DFT results

## ZrTaN₂ [P-6m2, no. 187], -0.75% uniaxial strain along [11-20]
PBE results
lowest zone-centre optic mode frequency (negative when imaginary): 134.9 cm^-1

## KLaTi₂O₆ [Amm2, no. 38]
MACE-MPA-0+D3(BJ) (machine-learned potential) results
remark: doubtful
lowest zone-centre optic mode frequency (negative when imaginary): 51.64 cm^-1

## ZnCr₂O₄ [Fd-3m, no. 227], +1.2% biaxial strain in the (001) plane
PBEsol results
remark: not the ground state
lowest zone-centre optic mode frequency (negative when imaginary): 167.2 cm^-1

## trigonal Te
LDA results
lowest zone-centre optic mode frequency (negative when imaginary): 73.99 cm^-1

## β-Ge₃N₄, -1.6% uniaxial strain along [0001]
PBE results
lowest zone-centre optic mode frequency (negative when imaginary): 105.6 cm^-1
direction-averaged optical dielectric constant: 5.202

## cubic Ag₂O
WC results
lowest zone-centre optic mode frequency (negative when imaginary): 44.71 cm^-1

## Zr₃Ni₃Sb₄ [I-43d, no. 220], at 2.5 GPa
r2SCAN results
lowest zone-centre optic mode frequency (negative when imaginary): 95.37 cm^-1

## InAs, -1.6% biaxial strain in the (001) plane
r2SCAN+D3(BJ) results
lowest zone-centre optic mode frequency (negative when imaginary): 217.2 cm^-1

## cubic PbTiO₃
MACE-MPA-0+D3(BJ) (machine-learned potential) results
lowest zone-centre optic mode frequency (negative when imaginary): -155.0 cm^-1

## WSSe [P-6m2, no. 187], -2.4% biaxial strain in the (0001) plane, other dimensions held
PET-MAD-S 1.6+D3(BJ) (machine-learned potential) results
lowest zone-centre optic mode frequency (negative when imaginary): 13.27 cm^-1

## SnSe, two-dimensional crystal
PBE results
remark: doubtful: the cell's symmetry or starting geometry may have kept it from a lower structure
lowest zone-centre optic mode frequency (negative when imaginary): -35.33 cm^-1

## GeLaYO₄ [I4mm, no. 107]
SevenNet-0 (machine-learned potential) results
lowest zone-centre optic mode frequency (negative when imaginary): 40.01 cm^-1

## BiSbSTe₂ [R3m, no. 160]
r2SCAN+D4 results
lowest zone-centre optic mode frequency (negative when imaginary): 35.28 cm^-1

## ordered Mg₀.₅Zn₀.₅Te [R3m, no. 160]
SevenNet-l3i5 (machine-learned potential) results
lowest zone-centre optic mode frequency (negative when imaginary): 39.27 cm^-1

## SrBi2O6 [P-31m], -3% uniaxial strain along [0001]
PBEsol results
lowest zone-centre optic mode frequency (negative when imaginary): 78.93 cm^-1
direction-averaged optical dielectric constant: 4.590
mean long-wavelength refractive index: 2.142

## hcp Cu [P6₃/mmc, no. 194], -1.2% biaxial strain in the (11-20) plane
GFN1-xTB (tight binding) results
lowest zone-centre optic mode frequency (negative when imaginary): 69.25 cm^-1

## Pb₂OSe [P-4m2, no. 115]
LDA results
lowest zone-centre optic mode frequency (negative when imaginary): -164.1 cm^-1

## Ba₃P [P6₃/mcm, no. 193], at 6 GPa
r2SCAN results
lowest zone-centre optic mode frequency (negative when imaginary): -38.29 cm^-1

## TiS2 [P-3m1]
LDA results
lowest zone-centre optic mode frequency (negative when imaginary): 181.7 cm^-1

## cubic K₂SnBr₆ [Fm-3m, no. 225]
PBEsol results
lowest zone-centre optic mode frequency (negative when imaginary): -34.00 cm^-1
optical birefringence (extraordinary minus ordinary): 0.000

## Sn₂GeS₃ [P-3m1, no. 164]
AM05 results
lowest zone-centre optic mode frequency (negative when imaginary): 22.70 cm^-1

## ScAlO₃ [Pm-3m, no. 221]
PBE results
lowest zone-centre optic mode frequency (negative when imaginary): -263.7 cm^-1

## Zn₄HfSiO₈ [I-4, no. 82]
PBEsol results
lowest zone-centre optic mode frequency (negative when imaginary): 78.53 cm^-1

## Mg2TiMnO6 [P4/mmm]
PET-OMat-S (machine-learned potential) results
remark: not the ground state
lowest zone-centre optic mode frequency (negative when imaginary): -236.1 cm^-1